## clean Rh(111) surface, surface Rh atom (bonded to 9 Rh, and to In of the adsorbate; level with the adsorbate-free surface's top heavy atom; one of 3 alike) beside reacted InCl3 (split into ClIn (on Rh) and 2 × Cl (on Rh)), surface concentration Γ = 1.01 nm⁻²
r2SCAN on r2SCAN+rVV10 geometries results
remark: other products may be lower
Q_Bader of Rh (ground state): -0.17 e
Bader charge on core-ionised Rh, counting the hole's positive charge: -0.26 e
range of initial-state Rh 3d5/2 core-level shifts among like atoms (max − min): 0.10 eV

## aqueous cleavage of the Si-O bond of Si(OSiH3)(OH)2-OSiH3 (a cluster model of SiO2) by water (helped by NH4⁺), extra explicit waters: 3, etchant: 1 M, mechanism: associative
ωB97M-V/SMD//B3LYP-D4 results
remark: this method missed its lab check
product-complex free energy at 25 °C, referenced to the free reactants: 35.3 kJ mol⁻¹

## butanal adsorbed on Ru(0001), with a full layer of H in fcc hollows, coverage 0.99 per nm², reacted: C4H9O (with H from the surface, on Ru)
rev-vdW-DF2 results
remark: not checked against measurements; other products may be lower
reactive adsorption energy relative to the gas-phase molecule (negative = exothermic): -0.99 eV

## gaseous 1-dimethylamino-2-propanol (Hdmap), C atom (bonded to H, O and 2 C), one molecule in free space
r2SCAN on r2SCAN+rVV10 geometries results
Q_Bader of C (ground state): 0.66 e
Bader charge on core-ionised C, counting the hole's positive charge: -0.54 e

## an isolated pair of neutral O and Sb atoms, lowest electronic state found, head-on collision, by centre-of-mass energy
scalar-relativistic r2SCAN results
remark: not checked against measurements
closest-approach distance at 1000 eV: 0.4702 Å
closest-approach distance at 3000 eV: 0.3034 Å

## CoSi(100) slab with Co/Si termination carrying adsorbed Co(CH3C(O)CHC(CH2)O)
rev-vdW-DF2 results
shortest Co–Si bond length between adsorbate and surface: 2.18 Å
minimum Co-Co bond length between adsorbate and surface: 2.55 Å
shortest C–Si bond length between adsorbate and surface: 1.99 Å
shortest C–Co bond length between adsorbate and surface: 2.13 Å
max. C-C bond length (adsorbate): 1.50 Å
maximum Co–O bond distance in the adsorbate: 1.97 Å

## amorphous 5:1:3 indium-gallium-zinc oxide, O atom (bonded to 3 In and 1 Zn at 2.03 to 2.27 Å), quenched structure 2, no defects
r2SCAN with semicore states results
remark: such values missed their lab check; a learned potential made the glass
C_Q (e²qQ/h) of ¹⁷O: 3.79 MHz

## substitutional Al_Hf defect at the (010) 180° domain wall of Pca2_1 HfO2, defect of charge -1 at (0, 0, 0) in paraelectric parent coordinates, one per 53 Å² of Pbca-like wall, tetragonal pattern inverted, polar layers unshifted
r2SCAN on r2SCAN+rVV10 geometries results
remark: not checked against measurements; uncorrected for its images' field, which can attract the wall
defect–wall interaction energy, with attraction counted as positive: 0.012 eV
absolute domain-to-domain energy difference of the defect: 0.000 eV

## a-GaZnO (Ga:Zn = 1:1), H atom (neighbours Ga at 1.58 Å (which has 3 O), Zn at 2.10 Å (4 O); nearest O at 2.49 and 2.69 Å) at an O vacancy holding one H (charge -1; as H on metal; the missing O was bonded to 2 Ga and 1 Zn; nearest metals Ga at 1.9 Å, Zn at 1.9 Å, Ga at 2.4 Å, Zn at 3.2 Å and Ga at 3.3 Å)
HSE06 on r2SCAN geometries results
remark: such values missed their lab check, which had only other elements; a learned potential made the glass; metals trap two of the electrons, and in HSE06 such forms are almost never as stable as charge +1
C_Q (e²qQ/h) of ²H: 0.078 MHz
electric field gradient asymmetry parameter: 0.10

## amorphous TiO2 with 4.1 OH per nm², reaction Hf(MeCp)2Me2 → Hf(MeCp)2Me* + Me* (Hf(MeCp)2Me2 = dimethylbis(methylcyclopentadienyl)hafnium), 1.46 nm² cell, gas at 10 Pa
transition-state theory on r2SCAN+rVV10 results
remark: this method missed its lab check on sticking probabilities; a lower path may exist; one patch of a glass that a learned potential made; the saddle may be that of another motion; with estimated vibrations
log10 A (s⁻¹), reaction from the adsorbed state, 250 °C: 11.8
log10 of the first-order rate constant for reaction of the adsorbed species, in s⁻¹, at 250 °C: 5.1

## metathesis reaction SiCl(CH3)3 + Si2H6 → SiHCl(CH3)2 + CH3SiH2SiH3 in the gas phase
ωB97X-D3(BJ) results
ΔS of reaction at 1 bar and 298 K: 25.5 J/(mol K)
zero-point energy correction to the reaction enthalpy: 2.4 kJ mol⁻¹

## O vacancy with an extra NH near the interface between amorphous InGaZnO4 and its amorphous SiO2 overlayer (structural model 2), d_int = 3.2 Å (in a-InGaZnO4, from interface #1)
r²SCAN results
remark: one site in one model; a metastable level in HSE06; the glass itself may hold the carrier; the passivant doesn't stay bonded at the defect; includes a wider rearrangement of the stack; the same calculation in HSE06 missed its lab check
Fermi level above the amorphous InGaZnO4 VBM at which charge states +2 and +1 have equal formation energy: 0.06 eV
Fermi level above the amorphous InGaZnO4 VBM at which charge states +1 and 0 have equal formation energy: 0.02 eV

## polar orthorhombic ZrO2 (space group 29) with a cation-site Ge fraction of 6.25%, (111) epitaxial film, biaxial strain of -1%, alloy modelled by one Zr30Ge2O64 SQS, spatially uniform switching where the spacer layers turn polar and the polar layers turn into spacers
GGA-PBEsol results
remark: not checked against measurements
activation barrier for ferroelectric switching: 15.7 meV per formula unit
energy offset of the reversed-polarization state from the starting state, without dopant migration: 0.0 meV per formula unit
half of the polarisation reversal 2P_s along the c-axis: 47.1 μC/cm²

## isolated system of one neutral scandium atom and one neutral krypton atom, lowest state found, classical two-body scattering using the repulsive portion of V(R), COM collision energy
scalar-relativistic CCSD(T) results
remark: not checked against measurements
transport cross-section σtr at E = 100 eV: 4.38 Å²
transport cross-section σtr at E = 300 eV: 2.53 Å²
transport cross-section σtr at E = 1000 eV: 1.23 Å²

## Si, Mo_Si, charge -1, spin 1/2, about D2d symmetry, nucleus: Si with 4 Si at 2.36 Å, 6.67 Å from the atom with the most spin, mean of 8 alike
r2SCAN on HSE06 geometries results
Voronoi spin population of the atom: -0.001 electrons

## isolated system of one neutral selenium atom and one neutral gold atom, most stable electronic state found within the spin-unrestricted approach
scalar-relativistic r2SCAN results
difference between the numbers of majority- and minority-spin electrons at 1.5 Å: 1
difference between the numbers of majority- and minority-spin electrons at 1.6 Å: 1
difference between the numbers of majority- and minority-spin electrons at 1.8 Å: 1
difference between the numbers of majority- and minority-spin electrons at 2 Å: 1
difference between the numbers of majority- and minority-spin electrons at 2.2 Å: 1